Ir3CoSb4P4 (No. 1) by HSE -> mixing energy relative to IrSbP and CoSbP in the P21/c structure 16.13 meV per atom
CoIrSb2P2 (Pc) by HSE -> mixing energy relative to IrSbP and CoSbP in the P21/c structure 21.10 meV per atom